First-principles data

HSE06 hybrid DFT run on zincblende InP, Mo on the In site (Mo_In), minimum-energy configuration at every charge state (remark: the spin is unsure) finished: elastic dipole P at charge 0, with Pij = P δij (positive for expansion of the host) = -4.4 eV
r2SCAN meta-GGA run on zinc-blende CdTe (F-43m), In on Cd's site, in its lowest form at each charge (remark: not checked against measurements) finished: elastic dipole P at charge +1, Fermi level at the valence band maximum, with Pij = P δij (positive for expansion of the host) = 1.8 eV
DD-r²SCAN run on zincblende GaP (#216), Sn on the P site (Sn_P), minimum-energy configuration at every charge state (remark: not checked against measurements) finished: elastic dipole P at charge -1, Fermi level at the valence band maximum, with Pij = P δij (positive for expansion of the host) = 8.7 eV
DFT (PBEsol) run on cubic CTa, Ru on the Ta site (Ru_Ta) (remark: not checked against measurements) finished: elastic dipole P, with Pij = P δij (positive for expansion of the host) = -3.8 eV